With r2SCAN, we obtain for a neutral F interstitial in ZrSSe (Pnma) (24-atom cell, from the pure elements) an E_f of -2.42 eV. Calculations on SrMn2Sb2 (P-3m1) with GAM yield a maximum spin magnetic moment on a single atom of 4.202 μB. Calculations on a neutral La vacancy (next to 1 As, 2 S and 3 Se) in rhombohedral La8AsSe4S3 (R-3m) (32-atom supercell, referenced to the pure elements) with PET-MAD-S 1.6 (machine-learned potential) yield an E_f of 2.48 eV. With TM, we obtain for tetragonal cesium copper manganese chloride Cs2CuMnCl6 (I4/mmm) a maximum spin magnetic moment on a single atom of 4.085 μB. With HSE06, we obtain for tetragonal potassium sodium vanadium oxide KNa2VO4 (I-42m) a calculated largest gap near EF of 5.665 eV and a calculated energy gap between occupied and unoccupied states of 5.665 eV. With r2SCAN+SOC, we obtain for monoclinic yttrium silver aluminum germanide Y3Ag3Al7Ge (Cm) (close dopant pair) a DOS within ~0.4 eV of EF of 0.367 states/eV per atom. With SCAN+rVV10, we obtain for the (110) surface of RuIr4 (I4/m) (8.5 Å film) a DOS within ~0.2 eV of EF of 1.132 states/eV per atom. Calculations on rhombohedral Ag-Cu compound Ag3Cu4 (R-3m) with optB88-vdW yield a DOS within ~0.4 eV of EF of 0.282 states/eV per atom.